First-principles data

According to PBE, tetragonal calcium antimonide (Ca₂Sb) (#139) has a ΔHf of -0.89 eV per atom.

According to r2SCAN, orthorhombic gadolinium rhodium silicide (GdRh₂Si) (#63) has a ΔHf of -1.06 eV per atom.

At the HSE06+D3 level, monoclinic gallium selenide (#12) shows a ΔHf of -0.65 eV per atom. In the lab, GaSe (phase not stated) shows a formation enthalpy of -146.4 kJ/mol (298 K).

According to r2SCAN, orthorhombic potassium rhodium sulfide (K₂RhS₂) (#71) has a ΔHf of -0.98 eV per atom.

At the r2SCAN level, monoclinic RbPb intermetallic (#15) shows a ΔHf of -0.35 eV per atom.

At the r2SCAN+rVV10 level, rhombohedral radium platinum iodide (RaPtI₆) (#148) shows a ΔHf of -0.85 eV per atom.

At the r2SCAN level, tetragonal cobalt beryllium silicide (Co₂Be₂Si) (#139) shows a ΔHf of -0.35 eV per atom.

At the r2SCAN level, orthorhombic YTh₂Ni₃Al₃ intermetallic (#38) (NM calculation) shows a ΔHf of -0.61 eV per atom.